r2SCAN run on N dangling bond (backed by three Ga) with added OH near the interface of Si3N4 on the polar faces of GaN, depth 1.0 Å in the GaN, N-polar (0001̄) face against Si₃N₄, interface 2 (remark: one site in one model; shallow levels aren't counted; a lower structure may be missing; a nearby site is lower; a lower state of another sort isn't counted; its depth differs with its charge) finished: stable charge state q for E_F anywhere in the GaN band gap = 0.00 e
transition-state theory on HSE06-D3(BJ)//r2SCAN+rVV10 run on H-Ge(111) surface with each top Ge atom singly terminated, etch step (*Ge)GeCl3 → *GeCl + GeCl2(g) (GeCl2 leaving), 1.25 nm² slab model (remark: r2SCAN+rVV10 missed its lab check on barriers) finished: lg(k/s⁻¹) for surmounting the energy barrier at 25 °C = -7.8, lg(k/s⁻¹) for surmounting the energy barrier at 250 °C = 1.1, lg(k/s⁻¹) for surmounting the energy barrier at 600 °C = 5.8
HSE06 on r2SCAN geometries run on amorphous Ga-Zn oxide (Ga:Zn = 5:1), Zn atom (bonded to 5 O; to 4 O without the defect; 3.28 Å from the defect) at interstitial H (charge -1; as H on metal; nearest metals Ga at 1.5 Å, Ga at 2.4 Å, Ga at 2.6 Å, Ga at 3.0 Å and Ga at 3.1 Å) (remark: such values missed their lab check; a learned potential made the glass; usually not the lowest form at this charge) finished: ⁶⁷Zn quadrupole coupling C_Q (eQV_zz/h) = 13.6 MHz
r2SCAN ΔSCF on r2SCAN+rVV10 geometries run on zinc-blende ZnS(110) with 1 H₂S per top Zn (⅓ dissociated into SH and H), O atom (in HO2; bonded to H and O; donating an H bond to S) of reacted O3 (split into HO2 (with H from the slab, on S) and HOS (with SH from the slab, on Zn)), adsorbed at an areal density of 0.82/nm² (remark: not checked against measurements; the surface is metastable, as it has a lower form; other products may be lower) finished: initial-state part of the O 1s shift (relative to O bonded to 2 O in gaseous O3) = -6.32 eV
RPBE//rev-vdW-DF2 run on the reaction HfF4* → HfF3* + F* on Si-terminated HfSi(210) (axes b < c < a) (remark: this method puts whole depositions too far uphill) finished: ΔE_rxn (species adsorbed separately) = 0.16 eV
RPBE//r2SCAN+rVV10 run on bare Rh(111), reaction BH3 → BH2* + H* (dissociative adsorption), 0.99 nm² cell (remark: not checked against measurements; its electronic state is in doubt; r2SCAN+rVV10's magnetism here may be an artefact) finished: adsorption energy before reaction (negative if bound) = -1.96 eV
r2SCAN+rVV10 run on SiF₄ bound to hydroxylated bixbyite-phase In₂O₃(111), areal density of bridging OH 3.4/nm², molecular adsorption, coverage 0.56 nm⁻² finished: surface distortion energy = 0.73 eV, ΔE_def of the adsorbate = 3.44 eV, E_int between the deformed adsorbate and surface = -5.86 eV, nonlocal correlation contribution to the adsorption energy (dispersion) = -0.30 eV, change in vibrational zero-point energy (ZPE) due to adsorption = 0.02 eV, highest adsorbate harmonic frequency = 943 1/cm
HSE06 run on H_i defect near the interface of nitrided SiO₂ on the (112̄0) face of 4H-SiC, site in a-SiO₂ at 2.1 Å from interface no. 1, bound to 1 N in the +1 state and to 1 Si in the -1 state (remark: one site in one model; a metastable level; its rebonding leaves an atom further out short of a bond; this method missed its lab check; includes rebonding) finished: vertical 0 → -1 trap level referenced to the VBM of 4H-SiC = 2.35 eV, E_relax after vertical transition (0 → -1) = 0.65 eV, vertical -1 → 0 trap level referenced to the VBM of 4H-SiC = -0.18 eV, E_relax after vertical transition (-1 → 0) = 1.89 eV, mass-weighted structural difference between the equilibrium geometries in charge states 0 and -1 = 9.2 amu^½ Å